We ran r²SCAN on a Ga-for-Zn substitution in La6Ru2Zn (C2/m) (1 in 4) and found that its substitution energy is -0.62 eV.
We ran SG4 on Si substituting for In in Zr2InN (P63/mmc) (1 in 8) (remark: doubtful: it includes the strain energy of another functional's geometry) and found that its substitution energy is 0.04 eV.
When a Cl-for-S substitution in Al2SSe2 (I4_1md) (1 in 6) is calculated with LDA (remark: doubtful: it includes the strain energy of another functional's geometry), the substitution energy is 1.07 eV.
When an Al-for-In substitution (4-fold site) in In3S4 (I4_1/amd) (1 in 12) is calculated with r2SCAN+rVV10, the substitution energy is -1.09 eV.
We ran rMS-RPBEl on a Pb-for-In substitution in As3Ga2In (C222_1) (1 in 4) (remark: doubtful: it includes the strain energy of another functional's geometry) and found that its substitution energy is 1.16 eV.
We ran OFR2 on an As-for-Te substitution (site 1 of 3) in ordered Sc2S0.5Te2.5 (P-1) (1 in 15) (remark: doubtful: it includes the strain energy of another functional's geometry) and found that its substitution energy is 0.75 eV.
When As substituting for Sb (next to 4 Ga and 2 Sb) in In2Ga3Sb5 (F222) (1 in 15) is calculated with r²SCAN, the substitution energy is 0.04 eV.
When an In-for-Mo substitution (site 3 of 3) in HfMoN2 (P312) (1 in 9) is calculated with r²SCAN, the substitution energy is 2.86 eV.